Computed values

At the r2SCANh level, La4Ti3O9S3 (#129) shows an energy of formation of -3.29 eV per atom.
At the r2SCAN+rVV10 level, Cu2SiSe3 (#9) shows an energy of formation of -0.34 eV per atom.